First-principles data

* RuIr [Pm-3m]: HSE12 (remark: doubtful; without LO-TO splitting) top optical phonon 144 cm⁻¹
* GaHf2Sb3 [P-4m2], at 3 GPa: HSE (remark: without LO-TO splitting) top optical phonon 210 cm⁻¹